aluminum (100) surface, bare before adsorption, with 6.3 × 10¹⁴ Cl atoms/cm² adsorbed, reaction HCl(g) → Cl(surface) + 1/2 H2(g), 1.27 nm² cell by rev-vdW-DF2//r2SCAN+rVV10 (remark: r2SCAN+rVV10 missed its lab check; a rebuilt layer, which a real surface needn't reach) => mean energy change of the reaction on going from zero to this coverage -1.38 eV
molybdenum (100) surface, bare before adsorption, with 1.3 × 10¹⁴ F atoms/cm² adsorbed, reaction F(g) → F(surface), 0.79 nm² cell by RPBE//r2SCAN+rVV10 (remark: r2SCAN+rVV10 missed its lab check; a rebuilt layer, which a real surface needn't reach; r2SCAN+rVV10's magnetism here may be an artefact) => mean energy change of the reaction on going from zero to this coverage -5.06 eV